First-principles data

Calculations on the reaction Mo(CH2CHCH2)Cp(CO)2* + O* → MoCp(CO)2* + CH2CH(CH2)O* on Mo(110) precovered with 4.6 O per nm² (slab area 1.75 × 10⁻¹⁴ cm² per cell) with harmonic transition-state theory on r²SCAN+rVV10//rev-vdW-DF2 (remark: the same calculation in rev-vdW-DF2 missed its lab check on clean surfaces' barriers; only an estimate, as no saddle converged; may be too fast, as any rise to the separated fragments isn't counted) yield a log10 of the forward rate constant in s⁻¹ (200 °C, per site at unit coverages) of -8.5, a log10 of the forward rate constant in s⁻¹ (300 °C, per site at unit coverages) of -4.6 and a log10 of the forward rate constant in s⁻¹ (400 °C, per site at unit coverages) of -1.9.
Calculations on the reaction Rh(CH2CHCH2)(CO)2* → Rh(CH2CHCH2)(CO)* + CO* on Rh(111) precovered with 7.9 CO per nm² (1.01 nm² cell) with harmonic transition-state theory on optB88-vdW//rev-vdW-DF2 (remark: the same calculation in rev-vdW-DF2 missed its lab check on clean surfaces' barriers; may be too fast, as any rise to the separated fragments isn't counted) yield a log10 of the forward rate constant in s⁻¹ (200 °C) of 9.5, a log10 of the forward rate constant in s⁻¹ (300 °C) of 10.2, a log10 of the forward rate constant in s⁻¹ (400 °C) of 10.6 and a log10 of the reaction probability per collision from the gas (300 °C, if the layer doesn't block it) of 0.0.
Calculations on the Langmuir–Hinshelwood step H2* + Cl* → HCl* + H* on the (111) surface of Ir precovered with 7.8 Cl per nm² (slab area 1.03 × 10⁻¹⁴ cm² per cell) with harmonic transition-state theory on r²SCAN+rVV10//rev-vdW-DF2 (remark: the same calculation in rev-vdW-DF2 missed its lab check on clean surfaces' barriers; the layer rearranges into a higher form than its reference, and a lower one may exist; the search may have missed a lower arrangement of the layer) yield a log10 of the forward rate constant in s⁻¹ (200 °C, per site at unit coverages) of 8.8, a log10 of the forward rate constant in s⁻¹ (300 °C, per site at unit coverages) of 9.5, a log10 of the forward rate constant in s⁻¹ (400 °C, per site at unit coverages) of 10.0 and a log10 of the backward rate constant in s⁻¹ (300 °C, per site at unit coverages) of 8.1.
Calculations on the elementary step CH3OH* → CH2OH* + H* on O-covered Ru(0001) with 5.9 preadsorbed O atoms per nm² (slab area 1.02 × 10⁻¹⁴ cm² per cell) with harmonic transition-state theory on r²SCAN+rVV10//rev-vdW-DF2 (remark: the same calculation in rev-vdW-DF2 missed its lab check on clean surfaces' barriers; the barrier may be too high, as the path starts above the reactants' lowest state) yield a log10 of the forward rate constant in s⁻¹ (200 °C) of 2.1, a log10 of the forward rate constant in s⁻¹ (300 °C) of 3.9, a log10 of the forward rate constant in s⁻¹ (400 °C) of 5.1 and a log10 of the backward rate constant in s⁻¹ (300 °C, per site at unit coverages) of 8.2.